DFT results

## interstitial O in a stack of orthorhombic Hf0.5Zr0.5O2 between TiN(111) electrodes, 1.2 Å from the electrode's outer plane at interface 2, 6.3×10¹³ per cm²
r2SCAN meta-GGA results
remark: one site in one model
number of Bader electrons that the electrode gains from the defect: -0.80
length of the O atom's shortest bond, to Hf: 2.1 Å
Bader charge of the O atom: -1.40 e

## an extra Co atom in porous organosilicate glass (SiCOH) with two methyl groups to three Si, charge -1, Fermi level at mid-gap, mean over cells' lowest sites
HSE06 on r²SCAN geometries results
remark: not checked against measurements; the glass is a bond-switching model
solution energy (against a free Co atom): 1.55 eV

## surface step CH2CO* + O* → CHCO* + OH* on the (110) face of molybdenum
rev-vdW-DF2 results
C-H distance in the transition state (breaking bond): 1.50 Å
H-O distance in the transition state (forming bond): 1.28 Å
magnitude of the transition state's imaginary frequency (rigid slab): 1497 cm-1
net Bader charge on the adsorbate in the transition state: -2.10 e
zero-point correction to the forward barrier: -0.18 eV

## YZn3 (Pnma), at the r2SCAN equilibrium geometry, lattice constants ordered b < a < c
LAK + Boltzmann transport with a constant relaxation time results
remark: the same calculation in r2SCAN missed its lab check on Hall coefficients for a constant mean free path
ordinary weak-field Hall coefficient at 295 K (negative if electron-like) (field along a): 5.70 ×10⁻¹⁰ m³/C
ordinary weak-field Hall coefficient at 295 K (negative if electron-like) (field along b): 0.868 ×10⁻¹⁰ m³/C
ordinary weak-field Hall coefficient at 295 K (negative if electron-like) (field along c): 4.74 ×10⁻¹⁰ m³/C
ordinary weak-field Hall coefficient at 295 K (negative if electron-like) (averaged over directions): 3.77 ×10⁻¹⁰ m³/C

## low-density amorphous InGaZnO4 (5.53 g/cm³), O atom (bonded to 1 In, 1 Ga and 2 Zn; 2.59 Å from the defect) at an O vacancy holding two H (charge 0; as two H on metals; the missing O was bonded to 2 In and 1 Zn; nearest metals In at 2.0 Å, Zn at 2.1 Å, In at 2.1 Å, Zn at 3.6 Å and Zn at 3.6 Å)
LAK on r²SCAN geometries results
remark: such values missed their lab check; a learned potential made the glass; the sign means little, as η is near 1
quadrupole coupling C_Q of ¹⁷O: -2.59 MHz

## t-zirconia, Li incorporated on the Zr sublattice (Li_Zr), atoms exchanged with reservoirs of the pure elements
rev-vdW-DF2 with HSE06 band edges results
remark: not checked against measurements
formation energy with Fermi level in mid gap: 6.08 eV
most stable charge with Fermi level in mid gap: -3 e

## SiI3N(C(CH3)(NCH3))(CH3)* → SiI2N(C(CH3)(NCH3))(CH3)* + I* on the Ni-terminated δ-Ni2Si(100) surface (b < a < c)
harmonic transition-state theory on r²SCAN+rVV10//rev-vdW-DF2 results
remark: the same calculation in rev-vdW-DF2 missed its lab check on barriers
log10 of the backward rate constant in s⁻¹ (300 °C, per site at unit coverages): -9.5
log10 of the reaction probability per collision from the gas (300 °C): 0.0

## atomic carbon adsorbed on Si-terminated Mo5Si3(110)
rev-vdW-DF2 results
shortest bond from adsorbate C to surface Si: 1.89 Å
shortest bond from adsorbate C to surface Mo: 1.98 Å

## bare Si(100), with buckled dimers (p(2×2)), recoil ejection of Si from the surface, kick along the outward normal to the Si atom, which has 4 Si-Si bonds to the surface and lies 1.46 Å below the highest atom, 1.18 nm² cell at 0 K, one trajectory after a recoil of 10.49 eV
r²SCAN molecular dynamics results
kinetic energy of the Si along the normal (at 58.78 fs): 2.45 eV
kinetic energy of the Si along the normal (at 72.53 fs): 1.65 eV
kinetic energy of the Si along the normal (at 89.35 fs): 1.07 eV
kinetic energy of the Si along the normal (at 109.74 fs): 0.76 eV

## 4H-silicon carbide, W incorporated on the Si sublattice (W_Si), Si(k) site, total magnetization 0 μ_B (q = +2) and 1 μ_B (q = +1)
DD-r²SCAN + one-dimensional multiphonon theory with HSE06 coupling results
remark: other routes probably dominate; such values missed their lab check badly, and real capture can be far faster
direct multiphonon capture cross-section at 300 K (hole capture at charge +1): 4.8e-22 cm²

## gas-phase dissociative ionization e⁻ + GeMe(NH2)3 → Ge(NH2)3 + CH3⁺ + 2 e⁻
CCSD(T)//ωB97X-D3(BJ) results
remark: not checked against measurements
thermochemical threshold energy at 0 K: 13.21 eV

## solid Zn(C8H16NS2)2 (C8H16NS2 has SMILES CCCN(C(=S)[S-])C(C)CC), molecular solid with P21/c symmetry, 4-formula-unit primitive cell, idealized ordered version of a disordered crystal
rev-vdW-DF2 results
remark: this method missed its lab check on differences between like compounds; melting and decomposition are ignored; this method overstates metal-organics' vapor pressures, on average over tenfold; this functional's sublimation energies depend on the pseudopotentials
log10 of the vapor pressure in Pa (25 °C): -10.0
log10 of the vapor pressure in Pa (175 °C): 0.2
log10 of the vapor pressure in Pa (225 °C): 2.2
log10 of the vapor pressure in Pa (275 °C): 3.8
sublimation temperature at a vapor pressure of 1 Torr: 496 K

## fluorinated bixbyite In2O3(111), with 3.4 bridging F per nm², surface In atom (bonded to 3 O and 3 F; 1.5 Å below the surface's top heavy atom)
PBEsol ΔSCF on r²SCAN+rVV10 geometries results
remark: its lab check passed, but had no case like this
core-level In 3d5/2 binding-energy shift (relative to the substrate's own line): 0.87 eV

## vanadium–iridium neutral-atom pair in isolation, lowest-energy electronic solution found, vs. two non-interacting atoms
scalar-relativistic r²SCAN results
remark: not checked against measurements
interaction energy (0.7 Å apart): 689.7 eV
interaction energy (0.8 Å apart): 389.5 eV
interaction energy (0.9 Å apart): 225.4 eV

## gas-phase dissociation Ru(CO)2(PMe3) → Ru(CO)2 + PMe3
ωB97M-V//ωB97X-D3(BJ) results
remark: not checked against measurements
bond dissociation energy at 0 K: 1.83 eV

## amorphous HfO2 film surface carrying 6.7 fluorine atoms per nm², ligand transfer F* + SnCl4 → Cl* + SnFCl3, which hands Cl to a top Hf atom (originally bonded to 5 F and 1 O), periodic surface cell, 1.19 nm² in area
r²SCAN+rVV10 results
remark: one patch of a glass that a learned potential made; the surface is metastable, as it has a lower form
length of the new Cl-Hf bond in the product: 2.35 Å

## O_i near the a-Al2O3/a-InGaZnO4 interface, on the a-InGaZnO4 side, 1.5 Å from interface 1, bonds: 1 O at charge +2, 1 Al and 1 Ga at charge -2
HISS results
remark: one site in one model; a metastable level in HSE06; the glass itself may hold the carrier; includes a wider rearrangement of the stack; not converged with the cell's size; its depth differs with its charge; the same calculation in HSE06 missed its lab check
transition level above valence band of amorphous InGaZnO4 (0/-1): 2.80 eV

## Y vacancy on Al-terminated D019 Al3Y(10-11), bulk-truncated surface, most stable termination
PBEsol + transition-state theory with r²SCAN vibrations results
remark: the same calculation in r2SCAN missed its lab check on pure metals' adatoms; its lowest form is Al vacancy plus Al on Y's site; a lower path may exist; may not be converged with the cell's size; this ideal face wouldn't be stable in equilibrium; an unusually large prefactor, for which the harmonic approximation is untested
log10 of the defect's own diffusion coefficient in cm²/s at 300 °C (along [010]): -25.1
log10 of the surface mass-transport diffusivity δD in cm³/s at 100 °C (along [010], stoichiometric crystal): -53.9
log10 of the surface mass-transport diffusivity δD in cm³/s at 300 °C (along [010], stoichiometric crystal): -37.3
log10 of the surface mass-transport diffusivity δD in cm³/s at 400 °C (along [010], stoichiometric crystal): -32.7

## Ca-doped polar orthorhombic Hf0.5Zr0.5O2 (Pca2₁) with Ca on 3.12% of cation sites and charge-compensating vacancies on 1.56% of O sites, ε = -2% (biaxial), (001) film, Zr16Hf15CaO63 SQS supercell, uniform P reversal, oxygen moving across the cation planes via a Pbcm structure
r²SCAN+rVV10 results
mean travel of the anions relative to the cations: 0.691 Å
effective charge of an anion over its travel: -1.96 e

## step in which adsorbed TaI5 and adsorbed AlCl2 react to give adsorbed TaI4 and adsorbed AlCl2I on Al-terminated Al3Ta(110)
harmonic transition-state theory on rev-vdW-DF2 results
remark: this method missed its lab check on barriers
log10 of the backward rate constant in s⁻¹ (300 °C, per site at unit coverages): -1.5

## Ru2Si (Pnma), Ru-on-Si antisite (Ru_Si)
r2SCAN meta-GGA results
relaxation volume (96-site supercell): 3.1 Å³
Bader charge of the antisite Ru atom: 0.08 e

## α-cristobalite SiO2(101) with 4.9 single silanols per nm², C atom (in C6H20GeHfN3O3; bonded to 3 H and N; one of 6 alike) of the adsorbed product of the step Ge-O-H* + Hf(NMe2)4 → Ge-O-Hf(NMe2)3* + HNMe2 (earlier: GeCl4 binds at O-H and loses Cl as HCl, then H2O replaces the grafted group's Cl with OH, releasing HCl (three times)), coverage 0.61 per nm²
r²SCAN on r²SCAN+rVV10 geometries results
remark: the product may have lower forms
Bader charge of C (ground state): 0.41 e
Bader charge of C (with the core hole, counting its charge): -0.76 e
adsorbate's gain of Bader electrons with the core hole (which overstates the charge transfer): 0.08
range of the initial-state C 1s shifts over the like atoms (highest less lowest): 0.36 eV

## gas-phase reaction AlMe2(dmae) → AlMe2 + dmae, dmae: 2-dimethylaminoethoxo
a collision-limit estimate on ωB97M(2)//PBE0-D3(BJ) results
remark: not checked against measurements
log10 of an upper bound on the high-pressure rate constant in s⁻¹ (200 °C): -43.2
log10 of an upper bound on the high-pressure rate constant in s⁻¹ (300 °C): -32.1
log10 of an upper bound on the high-pressure rate constant in s⁻¹ (400 °C): -24.3

## Cu2Al3 (P-3m1), C in an interstitial position (C_i)
r²SCAN + defect scattering theory results
remark: not checked against measurements
residual resistivity in the dilute limit (averaged over directions): 30.3 μΩ cm per at.%
residual resistivity in the dilute limit (along a): 27.0 μΩ cm per at.%
residual resistivity in the dilute limit (along c): 36.8 μΩ cm per at.%